Calculated properties

rutile SnO2 (P42/mnm), Ag_{Sn} center, charge -1, spin 1, about D2h symmetry, nucleus: Sn with 6 O at 2.06 to 2.07 Å, 5.86 Å from the atom with the most spin, mean of 12 alike
functional: r2SCAN on HSE06 geometries
remark: the isotropic part lacks core polarization
isotropic ¹¹⁹Sn hyperfine coupling constant A_iso: 2.90 MHz
axial component b of the tin-119 hyperfine tensor (A∥ = A_iso + 2b): -0.17 MHz